Calculated properties

According to PET-MAD-S 1.6 (machine-learned potential), RbTaP2O8 (C2/m, No. 12) (+0.5% uniaxial strain parallel to [001]) has a volume per atom of 15.9 Å^3/atom.

According to HSE06 hybrid DFT, Ag5Se2Cl (C2/m, No. 12) (+2.4% biaxial strain in (001), no Poisson relaxation) has a theoretical direct band gap of 2.178 eV, a hole effective mass (harmonic mean over directions) of 0.730 m_e, a total energy per atom referenced to zero strain of 7.003 meV/atom and a mean in-plane stress (negative in compression) of 2.037 GPa.

According to r2SCAN meta-GGA, FeGa12 (Im-3) (on the lattice of FeAl12) has an average nearest-neighbor distance ⟨dNN⟩ of 2.661 Å and a mean Ga-site bond distance (CN = 11) of 2.759 Å.

At the HSE06 hybrid DFT level, Ag3AuZn (C2/c, No. 15) shows a DOS within ~0.2 eV of EF of 0.253 states/eV per atom.

At the r2SCAN meta-GGA level, IrCu4Al7 (Cmm2, No. 35) (16 GPa) shows a DOS within ~0.4 eV of EF of 0.273 states/eV per atom.

At the DFT-LDA level, IrCo2Ni2 (C2/m, No. 12) (remark: doubtful: it includes the strain energy of another functional's geometry) shows a formation enthalpy of 0.08 eV per atom.

At the DFT-LDA level, C6H5FN2 (P-1, No. 2) (6 GPa) shows a theoretical direct band gap of 3.163 eV.

At the GGA-PBEsol level, CaLaIn4 (F-43m, No. 216) (remark: without LO-TO splitting) shows a highest Γ-point phonon frequency of 195 cm-1.

At the HSE06 hybrid DFT level, Na2IrF6 (P-31m, No. 162) (5 GPa) shows a largest local spin magnetic moment μ_spin of 0.626 Bohr magnetons.

At the GGA-PBEsol level, L12 TiAl3 (Pm-3m) (-2% uniaxial strain along [110]) shows a lowest zone-centre optic mode frequency (negative when imaginary) of 262.2 cm-1.

At the r2SCAN meta-GGA level, monoclinic SrAl2O4 ((010) in-plane biaxial strain of -0.5%) shows a median photon energy hν for optical transitions of 11.83 eV, a total energy per atom referenced to zero strain of 0.447 meV/atom and a mean in-plane stress (negative in compression) of -0.813 GPa.

At the r2SCAN+D3(BJ) level, ZnSnS3 (R-3, No. 148) shows a hole effective mass (harmonic mean over directions) of 0.539 m_e.